DFT results

Task: estimate the r²SCAN result for tetragonal TaPt3Al2 (P4/mmm, No. 123).
Answer: density of states at the Fermi level with spin-orbit coupling 0.52 per eV per atom and cohesive energy with SOC 5.88 eV per atom

Q: What does r²SCAN give for orthorhombic UPt2 (Cmcm, No. 63)?
A: The density of states at the Fermi level with spin-orbit coupling is 0.87 per eV per atom.